## Hf₂Sb₂TeSe (space group P2₁/m, No. 11), at 3 GPa
CHGNet 0.3.0 (machine-learned potential) results
atomic volume: 24.5 Å^3/atom

## FePdNiPt (space group P4/mmm, No. 123)
EAM (force field) results
atomic volume: 13.0 Å^3/atom